HSE06 predicts that the chlorine-hydrogen pair (Cl_S–H_i) in tungstenite (tungsten disulfide) [P6_3/mmc] (2H structure with measured lattice constants, Cs-symmetric defect in charge state -1) has a mean distance from H to 2 W neighbours (for the defect's H) of 1.813 Å.